Simulation summary

According to transition-state theory on r²SCAN+rVV10, the reaction [C4H7O2]* + Mo(CO)6 → [C4H7O2]Mo(CO)5* + CO at a full inhibitor layer of butanoic acid (bound by nPrCOOH + OH* → C4H7O2* + H2O; 3.4 per nm²), less one molecule per cell, on a-SiO2 slab with 4.1 surface OH per nm² (1.45 nm² surface unit cell, gas-phase pressure of 10 Pa) (remark: not checked against measurements; a higher saddle may lie on the way; an unconfirmed saddle; one patch of a glass that a learned potential made; the slab has a lower form; with estimated vibrations) has a log10 of the net rate per site in s⁻¹, ignoring competing reactions (150 °C) of -6.9, a log10 of the net rate per site in s⁻¹, ignoring competing reactions (250 °C) of -5.5 and a log10 of the net rate per site in s⁻¹, ignoring competing reactions (350 °C) of -4.5.
At the transition-state theory on HSE06-D3(BJ)//r²SCAN+rVV10 level, the reaction Mo(C6H6)2 → Mo(C6H6)* + C6H6 on Cu native-oxide surrogate, Cu2O(100) with 5.6 bridging OH per square nanometer (1.43 nm² surface unit cell, gas-phase pressure of 10 Pa) (remark: r2SCAN+rVV10 missed its lab check on sticking probabilities; a higher saddle may lie on the way; a lower path may exist; a structure isn't fully relaxed; an unconfirmed saddle; its electronic state is in doubt; with estimated vibrations) shows a log10 of the net rate per site in s⁻¹, ignoring competing reactions (150 °C) of -8.8, a log10 of the net rate per site in s⁻¹, ignoring competing reactions (250 °C) of -6.9, a log10 of the net rate per site in s⁻¹, ignoring competing reactions (350 °C) of -5.7 and a log10 of the net rate per site in s⁻¹, ignoring competing reactions (450 °C) of -4.7.